Rh(CH₂CHCH) adsorbed on RhAl(110) exposing both Al and Rh atoms | rev-vdW-DF2 | Bader charge on the adsorbate (net): -1.08 e | ΔΦ (after minus before adsorption) at one adsorbate per 1.01 nm²: -0.62 eV | largest harmonic frequency of the adsorbed species: 3093 1/cm
densified form of amorphous SiO₂, one Ne atom, at one cell's lowest site, centred 3.02 Å from the nearest atom of the undisturbed glass, closest contacts Ne to O 3.03 Å and Ne to O 3.05 Å, at rest | r²SCAN+rVV10 (remark: the glass is a bond-switching model) | Bader charge on Ne: -0.02 e | maximum displacement d_max of any glass atom: 0.01 angstrom | deformation energy of the glass: 0.00 eV
interstitial N at the coincidence interface of C54 TiSi2(001) with Ru(0001), solute areal density 1/(0.79 nm²), lattice-matched with 1:3 surface cells at a relative rotation of 29.9°, Ru lattice strained 2% and 1.4%, lattice parameters ordered a < b < c | r²SCAN (remark: this method missed its lab check; an idealized interface, with no sites tried inside the Ru; the conductor would break within itself first) | Rice-Wang change in cleavage work per impurity atom (negative when embrittling), impurity left on the TiSi₂ side of the cleaved interface: -1.94 eV | W_sep(segregated) − W_sep(clean) per unit area, solute on the TiSi₂ fracture surface: -0.40 J m-2
the gas-phase reaction SeH(NHtBu) → SeH(NH2) + Me2C=CH2 | transition-state theory on PBE0-D3(BJ) (remark: not checked against measurements) | log10 of the high-pressure-limit rate constant in s⁻¹ at 200 °C: -14.4 | log10 of the high-pressure-limit rate constant in s⁻¹ at 300 °C: -9.4 | log10 of the high-pressure-limit rate constant in s⁻¹ at 400 °C: -6.0
MoO2I adsorbed on Si-terminated Mo3Si(110) | optB88-vdW//rev-vdW-DF2 (remark: the same calculation in rev-vdW-DF2 missed its lab check on binding energies) | adsorption Gibbs free energy ΔG_ads(T, p) at T = 200 °C and p = 10 Pa, harmonic approximation: -3.11 eV | adsorption Gibbs free energy ΔG_ads(T, p) at T = 300 °C and p = 10 Pa, harmonic approximation: -2.80 eV | adsorption Gibbs free energy ΔG_ads(T, p) at T = 400 °C and p = 10 Pa, harmonic approximation: -2.50 eV
gaseous AlMe(NEt2), name: (diethylamido)(methyl)aluminium | ωB97M-V without VV10//ωB97X-D3(BJ) | net dipole moment: 0.58 D
gas-phase dissociative ionization e⁻ + PMe2(iPr) → PMe2 + iPr⁺ + 2 e⁻ | ωB97M-V//ωB97X-D3(BJ) (remark: not checked against measurements) | thermochemical reaction threshold ΔE(0 K): 10.17 eV
hydroxylated monoclinic HfO₂(1̄11) surface with terminal and bridging OH densities of 2.3 and 2.3 nm⁻², respectively, reaction O-Hf(NEt2)3* + H2O → O-Hf(NEt2)2(OH)* + HNEt2 (co-reactant's ligand exchange; following O-H* + Hf(NEt2)4 → O-Hf(NEt2)3* + HNEt2; the grafted Hf is bonded to two O of the surface), 1.31 nm² supercell | rev-vdW-DF2//r²SCAN+rVV10 (remark: r2SCAN+rVV10 missed its lab check on barriers; a higher saddle may lie on the way; the barrier may be largely the molecule's release from another site) | energy barrier measured from the adsorbed state: 1.60 eV | relative energy of the transition state (zero = separated reactants): 0.46 eV | reverse barrier from the adsorbed products: 0.85 eV